DFT results

compound & symmetry & case & theory & remark & result \\
\hline
tetragonal gold(I) bromide (001)/hexagonal SrIn2P2(0001) stack & - & - & r2SCAN+rVV10 & - & work of separation (WoS) 0.262 J m-2; shortest nearest-neighbour distance across the interface 2.83 Å; interfacial dipole shift 0.0291 eV \\
cubic YPd3(111)/cubic scandium trialuminide (111) stack & - & - & r2SCAN+rVV10 & - & work of separation (WoS) 3.34 J m-2; shortest nearest-neighbour distance across the interface 2.71 Å; contact potential difference Φ(YPd3) − Φ(ScAl3) -0.211 eV \\
Hg0.25Cd0.6875Mg0.0625Te/InSb0.875P0.125 heterojunction, coherently strained to (110)-oriented InSb & - & - & HSE06 + SOC & a layer has next to no gap; this method failed a lab check: barrier for electrons & conduction band offset Ec(InP0.125Sb0.875) − Ec(Hg0.25Cd0.6875Mg0.0625Te) -0.456 eV \\
tetragonal AgCuAl2Te4 & I-4 & (132) slab & r²SCAN & - & surface formation energy 0.47 J m-2 \\
P6/mmm NdGa2(10-12) on F-43m CdSe(100) & - & - & r2SCAN+rVV10 with HSE06 band edges & this method failed a lab check: a barrier's change between two metals on one substrate; 4f levels left out & ΦBn 0.0954 eV; ΦBp 1.29 eV \\
R-3m KErS2(0001) on Pmn21 AgCd2GaS4(010) & - & - & r2SCAN+rVV10 & - & work of separation (WoS) 0.328 J m-2; shortest nearest-neighbour distance across the interface 3.30 Å; interfacial dipole shift -2.49 eV \\
Fm-3m Ca(100) on I-42m Ag2ZnSnS4(001) & - & - & r2SCAN+rVV10 & this method failed a lab check: work of separation & work of separation (WoS) 4.02 J m-2 \\
orthorhombic Ag2BaSnSe4(010)/cubic indium phosphide (111)B stack & - & - & r2SCAN+rVV10 & - & work of separation (WoS) 1.15 J m-2; shortest nearest-neighbour distance across the interface 2.27 Å; interfacial dipole shift -0.122 eV \\
orthorhombic FeAl6(001)/hexagonal tungsten diselenide (0001) stack & - & - & r2SCAN+rVV10 & - & shortest nearest-neighbour distance across the interface 2.71 Å; interfacial dipole shift 0.197 eV \\
palladium disulfide/platinum ditelluride vdW heterojunction & - & - & r2SCAN+rVV10 with HSE06 band edges & this method failed a lab check: barrier for holes & valence band offset Ev(PtTe2) − Ev(PdS2) 1.63 eV \\
tetragonal silver indium sulfide (101)/tetragonal barium titanate (110) stack, fit 2 & - & - & r2SCAN+rVV10 & - & work of separation (WoS) 0.821 J m-2; shortest nearest-neighbour distance across the interface 2.13 Å; interfacial dipole shift 1.43 eV \\
tetragonal nickel fluoride (100)/cubic strontium titanate (110) stack & - & - & r2SCAN+rVV10 & - & work of separation (WoS) 1.96 J m-2; shortest nearest-neighbour distance across the interface 1.94 Å; interfacial dipole shift 1.60 eV \\
tetragonal InGaAs2(100) [zincblende (110)]/orthorhombic antimony selenide (100) heterojunction & - & - & r2SCAN+rVV10 with HSE06 band edges & - & valence band offset Ev(InGaAs2) − Ev(Sb2Se3) 1.23 eV; conduction band offset Ec(InGaAs2) − Ec(Sb2Se3) 0.451 eV \\
Pnma Sr2Si(100) on I41/amd TaBO4(110) & - & - & r2SCAN+rVV10 with HSE06 band edges & - & valence band offset Ev(Sr2Si) − Ev(TaBO4) 4.64 eV; conduction band offset Ec(Sr2Si) − Ec(TaBO4) 0.139 eV \\
Mo3Ge/germanium(110) interface & - & - & r2SCAN with HSE06 band edges & - & ΦBn 0.630 eV; ΦBp 0.0224 eV \\
Cmcm Nb2B3(010) on R-3m BaSiF6(10-10) & - & - & r2SCAN+rVV10 with HSE06 band edges & this method failed a lab check: a barrier's change between two metals on one substrate & ΦBn 2.93 eV; ΦBp 7.38 eV \\